Simulation summary

Compound, Space group, System, Theory, Remark, Result
α-cristobalite SiO₂(101) with 4.9 Q³ silanols/nm², -, "C atom (in C4H11O2Si; bonded to 2 H, C and Si) of the adsorbed product of the step O-Si(nPr)(OMe)2* + H2O → O-Si(nPr)(OH)(OMe)* + MeOH (earlier: Si(nPr)(OMe)3 binds at O-H and loses OMe as MeOH), areal coverage of 0.61 per square nanometer", r²SCAN ΔSCF on r²SCAN+rVV10 geometries, not checked against measurements; the product may have lower forms, "core-level C 1s binding-energy shift (relative to C bonded to 2 H, C and Si in gaseous Si(nPr)(OMe)3) 0.22 eV; initial-state part of the C 1s shift (relative to C bonded to 2 H, C and Si in gaseous Si(nPr)(OMe)3) 0.74 eV; final-state (screening) part of the C 1s shift (relative to C bonded to 2 H, C and Si in gaseous Si(nPr)(OMe)3) -0.52 eV"
wurtzite AlN, P63mc, "C on N's site next to interstitial H, charge 0, atom: C with 1 H at 1.09 Å and 4 Al at 1.94 to 1.99 Å, part of the defect", r²SCAN ΔSCF, such values missed their lab check, C 1s core-level shift with respect to C_N in the -1 charge state 2.34 eV; C 1s initial-state CLS vs. C_N (q = -1) 2.08 eV; final-state component of the C 1s CLS (vs. C_N with q = -1) 0.26 eV
pristine Ru(0001), -, "C atom (in C6H5CoO; bonded to O and Co, and to 3 Ru of the surface) of reacted CoCp(CO)2 (split into C6H5CoO (on Ru) and CO (on Ru)), areal coverage of 0.99 per square nanometer", PBEsol ΔSCF on r²SCAN+rVV10 geometries, not checked against measurements; other products may be lower, vacuum-referenced C 1s binding-energy shift ΔEb (adsorbate-free work function φ added) from C attached to O and Co in gaseous (η⁵-C₅H₅)Co(CO)₂ -2.28 eV
amorphous Al2O3 with 7.2 OH per nm², -, "C atom (bonded to 3 H and B; C-B 1.62 Å; one of 2 alike) of intact adsorbed BMe3, coverage 0.90 per nm²", r²SCAN ΔSCF on r²SCAN+rVV10 geometries, "not checked against measurements; one small patch, and a learned potential made the glass; the surface is metastable, as it has a lower form", core-level C 1s binding-energy shift (relative to C bonded to 3 H and B in gaseous BMe3) -1.64 eV; initial-state part of the C 1s shift (relative to C bonded to 3 H and B in gaseous BMe3) -0.53 eV; final-state (screening) part of the C 1s shift (relative to C bonded to 3 H and B in gaseous BMe3) -1.11 eV
SiO2 on the polar faces of 4H-SiC (model 4), -, C atom (bonded to 1 C at 1.64 Å and 3 Si at 1.91 to 1.93 Å; 1.3 Å into the 4H-SiC from the interface at the Si face (0001) of 4H-SiC) in a stack, PBEsol ΔSCF on HSE06 geometries, atoms' shifts narrowly missed their lab check; one small model of the interface, core-level shift (CLS) of C 1s from its mean binding energy at interior sites of the 4H-SiC 0.69 eV; initial-state contribution to the C 1s core-level shift relative to the mean line inside the 4H-SiC 0.59 eV; core-hole screening contribution to the C 1s shift with respect to the average line in the interior of the 4H-SiC 0.10 eV
pristine Mo(110), -, "C atom (bonded to 3 H and In; one of 2 alike) of intact adsorbed InMe3, areal coverage of 0.89 per square nanometer", r²SCAN ΔSCF on r²SCAN+rVV10 geometries, "not checked against measurements; partly dissociated, with a bond stretched by over 18%; at best metastable, as a reacted form is lower", "work-function-corrected C 1s BE shift (adsorbate-free surface Φ added) relative to C coordinated to 3 H and one In in trimethylindium (TMI) vapor -1.78 eV; initial-state part of the C 1s shift (relative to C bonded to 3 H and In in gaseous InMe3, after adding the adsorbate-free surface's work function) 0.54 eV; final-state (screening) part of the C 1s shift (relative to C bonded to 3 H and In in gaseous InMe3, after adding the adsorbate-free surface's work function) -2.32 eV"
clean NiAl(110) slab, -, "C atom (bonded to 3 H and N; one of 3 alike) of intact adsorbed AlH3(NMe3), areal coverage of 1.08 per square nanometer", PBEsol ΔSCF on r²SCAN+rVV10 geometries, "not checked against measurements; the hole is probably overscreened in this small cell; a charge-transfer final state, so the main line may lie higher", "core-level C 1s binding-energy shift (relative to C bonded to 3 H and N in gaseous AlH3(NMe3), after adding the adsorbate-free surface's work function) -0.21 eV"
OH-terminated m-ZrO₂(1̄11) (4.5 bridging OH nm⁻²), -, "C atom (in C9H24N3Zr; bonded to 3 H and C; one of 3 alike) of the adsorbed product of the step O-H* + Zr(NEtMe)4 → O-Zr(NEtMe)3* + HNEtMe, areal coverage of 0.75 per square nanometer", HSE06 ΔSCF on r²SCAN+rVV10 geometries, not checked against measurements; the product may have lower forms, core-level C 1s binding-energy shift (relative to C bonded to 3 H and C in gaseous Zr(NEtMe)4) -0.86 eV
clean RuAl(110) slab, -, "C atom (bonded to 3 H and Pt) of intact adsorbed Pt(MeCp)Me3, areal coverage of 1.00 per square nanometer", RPBE ΔSCF on r²SCAN+rVV10 geometries, "not checked against measurements; partly dissociated, with a bond stretched by over 18%; at best metastable, as a reacted form is lower", "C 1s CLS vs. C bonded to 3 H and Pt in gaseous (CH3C5H4)Pt(CH3)3, aligned to the vacuum level by adding the adsorbate-free slab's work function -1.11 eV"
pristine W(110), -, "C atom (bonded to 3 H and C; one of 2 alike) of intact adsorbed iPrOH, areal coverage of 0.88 per square nanometer", RPBE ΔSCF on r²SCAN+rVV10 geometries, not checked against measurements; the hole is probably overscreened in this small cell, "core-level C 1s binding-energy shift (relative to C bonded to 3 H and C in gaseous iPrOH, after adding the adsorbate-free surface's work function) -0.59 eV"
C (carbon), Fd3̄m, "pair made of substitutional boron and a hydrogen interstitial, charge 0, atom: C with 1 H at 1.13 Å, 3 C at 1.52 to 1.53 Å and 1 B at 1.87 Å, 1.1 Å from the defect", PBEsol ΔSCF on r²SCAN geometries, such values missed their lab check; it made C-H's shift too negative, ΔEB(C 1s) relative to the perfect crystal 0.31 eV
Ir(111)-(2×2) with 0.25 ML of O in fcc sites, -, "C atom (bonded to 2 C and 2 Co) of intact adsorbed dicobalt hexacarbonyl tert-butylacetylene, areal coverage of 0.98 per square nanometer", PBEsol ΔSCF on r²SCAN+rVV10 geometries, "not checked against measurements; at best metastable, as a reacted form is lower", "core-level C 1s binding-energy shift (relative to C bonded to 2 C and 2 Co in gaseous CCTBA, after adding the adsorbate-free surface's work function) -0.63 eV"
pristine Co(0001), -, "C atom (bonded to O and Mo; one of 3 alike) of intact adsorbed Mo(CO)6, areal coverage of 1.19 per square nanometer", RPBE ΔSCF on r²SCAN+rVV10 geometries, "not checked against measurements; at best metastable, as a reacted form is lower", "chemical shift ΔEb of the C 1s photoelectron line after adding the work function of the surface without adsorbates, taking C attached to O and Mo in gas-phase Mo hexacarbonyl as zero -2.61 eV"
"hydroxylated monoclinic HfO₂(1̄11) surface (2.3 terminal OH/nm², 2.3 bridging OH/nm²)", -, "C atom (in C13H17Hf; bonded to H, 2 C and Hf; one of 8 alike) of the adsorbed product of the step O-H* + Hf(MeCp)2Me(OMe) → O-Hf(MeCp)2Me* + MeOH, areal coverage of 0.76 per square nanometer", r²SCAN ΔSCF on r²SCAN+rVV10 geometries, not checked against measurements; the product may have lower forms, "core-level C 1s binding-energy shift (relative to C bonded to H, 2 C and Hf in gaseous Hf(MeCp)2Me(OMe), 1.42, 1.42 and 2.50 Å from its heavy neighbours) -0.25 eV; initial-state part of the C 1s shift (relative to C bonded to H, 2 C and Hf in gaseous Hf(MeCp)2Me(OMe), 1.42, 1.42 and 2.50 Å from its heavy neighbours) 0.60 eV; final-state (screening) part of the C 1s shift (relative to C bonded to H, 2 C and Hf in gaseous Hf(MeCp)2Me(OMe), 1.42, 1.42 and 2.50 Å from its heavy neighbours) -0.85 eV"
amorphous Si3N4 with 4.3 NH2 and 4.3 NH per nm², -, "C atom (in CH3O3S; bonded to 3 H and S) of reacted MeSO3H (split into CH3O3S (on Si) and H (on N)), coverage 0.86 per nm²", PBEsol ΔSCF on r²SCAN+rVV10 geometries, "not checked against measurements; one small patch, and a learned potential made the glass; the surface is metastable, as it has a lower form; other products may be lower", C 1s CLS (ref.: C bonded to 3 H and S in MeSO3H gas) -1.47 eV
bare CoSi₂(111) slab whose topmost trilayer is Si–Co–Si, -, "C atom (bonded to 3 H and C; one of 2 alike) of intact adsorbed acetone, areal coverage of 0.91 per square nanometer", r²SCAN ΔSCF on r²SCAN+rVV10 geometries, not checked against measurements; a bond of the surface opens, "core-level C 1s binding-energy shift (relative to C bonded to 3 H and C in gaseous acetone, after adding the adsorbate-free surface's work function) -1.71 eV; initial-state part of the C 1s shift (relative to C bonded to 3 H and C in gaseous acetone, after adding the adsorbate-free surface's work function) 0.34 eV; final-state (screening) part of the C 1s shift (relative to C bonded to 3 H and C in gaseous acetone, after adding the adsorbate-free surface's work function) -2.05 eV"
pristine (010) facet of Pnma NiSi (smallest lattice constant b), -, "C atom (in C10H10Ru; bonded to H, 2 C and Ru; one of 8 alike) of reacted RuCp2 (rearranged), areal coverage of 0.89 per square nanometer", PBEsol ΔSCF on r²SCAN+rVV10 geometries, "not checked against measurements; the thin slab distorts; the surface is metastable, as it has a lower form; other products may be lower", "C 1s core-level shift relative to C bonded to H, 2 C and Ru in gas-phase RuCp2 (adsorbate-free surface's work function added) -0.05 eV"
Si(100)-(2×1) with the dangling bond of every dimer atom saturated by one Cl, -, "C atom (bonded to 2 N, and to Si of the surface) of intact adsorbed 1,3-dimethylimidazol-2-ylidene, areal coverage of 0.85 per square nanometer", r²SCAN ΔSCF on r²SCAN+rVV10 geometries, "not checked against measurements; a bond of the surface opens; less sure, as electrons probably drifted into a level that the hole pulls down", core-level C 1s binding-energy shift (relative to C bonded to 2 N in gaseous IMe) 2.07 eV; final-state (screening) part of the C 1s shift (relative to C bonded to 2 N in gaseous IMe) -2.00 eV
clean TiN(100) slab, -, "C atom (bonded to 3 H and C; one of 2 alike) of intact adsorbed acetone, areal coverage of 0.86 per square nanometer", r²SCAN ΔSCF on r²SCAN+rVV10 geometries, not checked against measurements; the hole is probably overscreened in this small cell, "core-level C 1s binding-energy shift (relative to C bonded to 3 H and C in gaseous acetone, after adding the adsorbate-free surface's work function) -3.49 eV; final-state (screening) part of the C 1s shift (relative to C bonded to 3 H and C in gaseous acetone, after adding the adsorbate-free surface's work function) -2.30 eV"
clean GaAs(110) slab, -, "C atom (in C3H9Si; bonded to 3 H and Si; one of 3 alike) of the adsorbed product of the step SiMe3(NMe2) → SiMe3* + NMe2*, areal coverage of 0.74 per square nanometer", HSE06 ΔSCF on r²SCAN+rVV10 geometries, not checked against measurements; the product may have lower forms, C 1s core-level shift relative to C bonded to 3 H and one Si in gas-phase SiMe3(NMe2) -0.76 eV
pristine Cu(111), -, "C atom (bonded to N and 2 C; C-N 1.36 Å, C-C 1.39 to 1.41 Å) of intact adsorbed benzotriazole, areal coverage of 1.14 per square nanometer", RPBE ΔSCF on r²SCAN+rVV10 geometries, not checked against measurements, "core-level C 1s binding-energy shift (relative to C bonded to N and 2 C in gaseous benzotriazole, 1.36, 1.39 and 1.41 Å from its heavy neighbours, after adding the adsorbate-free surface's work function) -0.87 eV"